First-principles data

HSE06 hybrid DFT run on oxygen-vacancy–fluorine complex near the interface of an amorphous HfO2 film on amorphous SiO2, 1.2 Å into the a-HfO2 from interface 1 (remark: one site in one model; a nearby site is lower; a lower state of another sort isn't counted; a lower structure may be missing; includes a wider rearrangement of the stack; not checked against measurements) finished: energy to release F to an interstitial site 4.7 Å into amorphous HfO2, Fermi level at the VBM of amorphous HfO2 = -0.83 eV, EB, positive when bound, relative to interstitial F 4.7 Å deep in amorphous HfO2, EF at the centre of the amorphous HfO2 gap = 1.99 eV